Computed values

compound  symmetry  case  method  remark  result
the reaction N2O* → NO* + N* on Rh(111) precovered with 3.0 CH2CHCH2 per nm²  -  1.01 nm² cell  optB88-vdW//rev-vdW-DF2  the same calculation in rev-vdW-DF2 missed its lab check on clean surfaces' barriers  intrinsic activation energy of the surface step, from the adsorbed reactant 0.29 eV; transition-state energy relative to the separately adsorbed products 1.97 eV; transition-state energy referenced to the vapour-phase reactant -0.51 eV; transition-state destabilisation relative to the clean surface, both energies referenced to the gas (positive = less stable) -0.13 eV
In$_2$O$_3$ (amorphous)  -  O atom (bonded to 4 In at 2.12 to 2.52 Å), non-defective cell, melt-quench realization 7  LAK on r²SCAN geometries  such values missed their lab check; a learned potential made the glass  C_Q(¹⁷O) -3.32 MHz
bare Si(100), with buckled dimers (p(2×2))  -  reaction SiH3(NiPr2) → SiH3* + NiPr2* (dissociative adsorption), 1.18 nm² cell  HSE06-D3(BJ)//r²SCAN+rVV10  its k-points omit Γ, so the gap may be too wide; the path was followed in a higher electronic state  calculated energy gap of the thin slab including surface states with the products bound to the surface 0.89 eV
bare TiN(100)  -  Si atom (in I3Si; bonded to 3 I, and to Ti of the surface) of reacted SiI4 (split into I3Si (on Ti) and I (on Ti)), coverage 0.86 per nm²  RPBE ΔSCF on r²SCAN+rVV10 geometries  its lab check passed, but had no case like this; other products may be lower  Si 2p3/2 core-level binding energy (CLBE, Fermi-level reference, aligned to one measured peak) 100.96 eV
4H-SiC (P63mc) doped with magnesium to 3.0×10²¹ cm⁻³ (6.25% of the silicon sites)  -  ordered neutral k-site dopants, 4 C neighbors, undoped-host lattice (r2SCAN), site sym. 3m, w/o SOC  r2SCAN meta-GGA  not checked against measurements; another form is close in energy, and other methods may prefer it; one dopant per cell can't show mixed charge states  number of free charge carriers in the host bands per impurity atom 0.00
zinc-blende GaAs  F-43m  Ag on Ga's site, charge -2  r2SCAN meta-GGA  such values missed their lab check, which had only other elements; one k-point can split like atoms by about 0.3 eV  average change in gallium 2p binding energy from its perfect-crystal value for 11 atoms 4.0 Å from the defect center (initial-state approximation) -0.58 eV
amorphous SiO$_2$ slab with 2.1 –OSiMe3/nm² and 2.1 OH/nm² on its surface  -  C atom (in C6H10; bonded to 2 H and 2 C; one of 2 alike) of reacted 3-hexyne (turned into C7H13 (with CH3 from the slab, on Si)), surface concentration Γ = 0.69 nm⁻²  r²SCAN ΔSCF on r²SCAN+rVV10 geometries  not checked against measurements; one small patch, and a learned potential made the glass; the surface is metastable, as it has a lower form; other products may be lower  core-level C 1s binding-energy shift (relative to C bonded to 2 H and 2 C in gaseous hexyne) -1.72 eV; initial-state part of the C 1s shift (relative to C bonded to 2 H and 2 C in gaseous hexyne) -0.74 eV; final-state (screening) part of the C 1s shift (relative to C bonded to 2 H and 2 C in gaseous hexyne) -0.98 eV
amorphous In-Ga-O with In:Ga = 1:2  -  Ga atom (with a share of the trapped electrons; neighbours O at 1.89, 1.93 and 1.96 Å; nearest metal Ga at 2.63 Å; 1.49 Å from the defect) at an O vacancy (charge 0; the missing O was bonded to 3 Ga; nearest metals Ga at 1.5 Å, Ga at 1.5 Å, Ga at 2.4 Å, Ga at 3.0 Å and Ga at 3.0 Å)  r2SCAN meta-GGA  not checked against measurements; a learned potential made the glass; with the core hole its sign may differ  ΔE$_B$(Ga 1s, initial state) with respect to the pristine-film Ga average 0.63 eV; ΔE$_B$(Ga 1s, initial state) with respect to the same site in the defect-free cell 0.20 eV
amorphous mixed oxide of indium, gallium and zinc in the atomic proportions 3:1:1  -  O atom (bonded to 1 In, 1 Ga and 1 Zn at 1.89 to 2.01 Å), non-defective cell, melt-quench realization 5  r²SCAN with semicore states  such values missed their lab check; a learned potential made the glass  C_Q(¹⁷O) -5.19 MHz
m-zirconia  -  Mo$_{Zr}$, charge -1, spin 3/2, about C1 symmetry, nucleus: Mo with 6 O at 2.03 to 2.25 Å, part of the defect and with the most spin  HSE06 hybrid DFT  not checked against measurements  C$_Q$(⁹⁵Mo) -1.16 MHz; η$_Q$ 0.58
reactant complex of the gas-phase ligand exchange GaF3 + Si(CH3)3(N(CH3)2) → Ga(N(CH3)2)F2 + SiF(CH3)3  -  multiplicity: singlet  PBE0-D3(BJ)//ωB97X-D3(BJ)  not checked against measurements  ΔH(298 K) relative to separated reactants -176.0 kJ mol⁻¹
the gas-phase protolysis Al(CH3)2(NH2) + NH3 → Al(CH3)(NH2)2 + CH4  -  -  PW6B95-D3(BJ)//ωB97X-D3(BJ)  the same calculation in ωB97M-V missed its lab check on activation energies  enthalpy of activation at 298 K (singlet pathway, from separated reactants) 37.4 kJ mol⁻¹
Ge(001) surface with a 2×1 surface unit cell and H termination  -  reaction SiH3CH3(g) + H* → SiH2CH3* + H2(g) (exchange with a surface group; the two bonds swap partners) at a surface Sn atom next to Ge, 2.56 nm² slab cell  ωB97M-V//r²SCAN+rVV10 with a CCSD(T) cluster correction  not checked against measurements  adsorption energy before reaction (negative if bound) -0.32 eV; E(separated products) − E(separated reactants) -0.40 eV; energy change from separated reactants to products still adsorbed on the surface -0.42 eV; desorption energy of the gas-phase product 0.02 eV
amorphous mixed oxide of indium, gallium and zinc in the atomic proportions 1:4:1  -  Ga atom (bonded to 4 O; 4.00 Å from the defect) at an O vacancy with one H 2.5 Å away (charge +1; as H on metal; the missing O was bonded to 3 Ga; the metals nearest to the vacant site are Ga at 1.8 Å, Ga at 2.2 Å, Ga at 2.3 Å, Zn at 2.8 Å and Ga at 3.1 Å)  r2SCAN meta-GGA  not checked against measurements; a learned potential made the glass; without the cell's charged background, about 0.2 eV higher per unit of positive charge; with the core hole its sign may differ  ΔE$_B$(Ga 1s, initial state) with respect to the pristine-film Ga average 0.25 eV; ΔE$_B$(Ga 1s, initial state) with respect to the same site in the defect-free cell -0.21 eV
O-covered buckled-dimer Si$_{0.5}$Ge$_{0.5}$(100)-p(2×2) (1.6 O per nm², starting from the bare surface)  -  removal of one surface atom as Si(g), lateral cell area of 1.23 nm²  r²SCAN+rVV10  not checked against measurements; a rebuilt layer, which a real surface needn't reach; an upper bound; one random arrangement of the alloy  removal energy of the most easily removed site found, with surface species providing any ligands 6.31 eV
silicon nitride wet-etch step in which water, aided by HF, cleaves the Si-N bond of the model cluster Si(NHSiH$_3$)$_3$-NH$_2$ in aqueous solution  -  3 additional explicit H₂O, etchant at 1 mol L⁻¹, alternative pathway (associative) rather than the lowest found  r²SCAN-D4/SMD//B3LYP-D4  this method missed its lab check; ωB97M-V's Si-N barriers are far below those from measured etch rates  largest free energy barrier at 25 °C measured from the reactants or any preceding minimum 50.1 kJ mol⁻¹